DFT results

Within r2SCAN-D4//ωB97X-D3(BJ), gaseous CoCp(CO)(N2) (name: carbonyl(cyclopentadienyl)(dinitrogen)cobalt) (remark: not checked against measurements; another form is lower in this method) is found to have an anion vertical detachment energy (the anion is in loosely held pieces) of 1.54 eV. gaseous MoCl3(NCMe) (name: (acetonitrile)trichloromolybdenum) was studied in PBE0-D3(BJ)//ωB97X-D3(BJ) (remark: not checked against measurements), where its anion vertical detachment energy (the anion is rearranged) equals 3.08 eV.